{"compound": "Cu2Pt2NiAl5", "space_group": "Amm2", "method": "SevenNet-0 (machine-learned potential)", "formation energy per atom [eV atom⁻¹]": -0.62}
{"compound": "Nb2WSiGe", "space_group": "Pmc21", "method": "revTPSS", "remark": "doubtful: it includes the strain energy of another functional's geometry", "formation energy per atom [eV atom⁻¹]": -0.44}
{"compound": "CaEuFe4Si4", "space_group": "Cmmm", "method": "PET-OMat-S (machine-learned potential)", "formation energy per atom [eV atom⁻¹]": -0.48}
{"compound": "LaRu2GeN", "space_group": "Cmcm", "method": "DFT (r2SCAN)", "formation energy per atom [eV atom⁻¹]": -0.71}
{"compound": "ordered In0.25Al0.75P0.5As0.5", "space_group": "R3m", "method": "r2SCAN+SOC", "remark": "doubtful: it includes the strain energy of another functional's geometry", "formation energy per atom [eV atom⁻¹]": -0.59}
{"compound": "ordered In0.75Ga0.25Te0.25Se0.75", "space_group": "Pm", "system": "atomically thin sheet, number of layers: 1", "method": "PET-OMat-S+D3(BJ) (machine-learned potential)", "formation energy per atom [eV atom⁻¹]": -0.38}
{"compound": "CrRu3Pt2", "space_group": "Pm", "method": "DFT (r2SCAN)", "formation energy per atom [eV atom⁻¹]": 0.00}
{"compound": "Mg2C3", "space_group": "Pnnm", "method": "DFT (PBEsol)", "formation energy per atom [eV atom⁻¹]": 0.18, "lab value": "formation enthalpy = 79.5 kJ/mol (298 K)"}
{"compound": "MgPt2Zn2Ga2", "space_group": "R-3m", "method": "DFT (r2SCAN)", "formation energy per atom [eV atom⁻¹]": -0.58}
{"compound": "Ti2C", "space_group": "P-62m", "method": "revTPSS", "remark": "doubtful: it includes the strain energy of another functional's geometry", "formation energy per atom [eV atom⁻¹]": -0.52}
{"compound": "Sc4ZrAg5", "space_group": "P4/mmm", "method": "DFT-LDA", "remark": "doubtful: it includes the strain energy of another functional's geometry", "formation energy per atom [eV atom⁻¹]": -0.25}
{"compound": "Y2RuNi", "space_group": "P4/mmm", "method": "DFT-LDA", "remark": "doubtful: it includes the strain energy of another functional's geometry", "formation energy per atom [eV atom⁻¹]": -0.36}